Calculated properties

DFT-r2SCAN run on amorphous InGaZnO4, O atom (bonded to 1 In, 1 Ga and 2 Zn; 3.02 Å from the defect) at an O vacancy (charge 0; the missing O was bonded to 1 Ga and 3 Zn; nearest metals Ga at 1.5 Å, Zn at 1.5 Å, Zn at 2.6 Å, Zn at 2.7 Å and Ga at 3.6 Å) (remark: not checked against measurements; a learned potential made the glass; with the core hole its sign may differ) finished: initial-state O 1s binding-energy shift (relative to its element's mean in the defect-free film) = 0.98 eV, initial-state O 1s binding-energy shift (relative to the same atom without the defect) = -0.15 eV